DFT results

| crystal | symmetry | functional | remark | ΔHf [eV per atom] |
|---|---|---|---|---|
| K2NbSbO6 | Fm-3m | vdW-DF2 | doubtful: it includes the strain energy of another functional's geometry | -2.16 |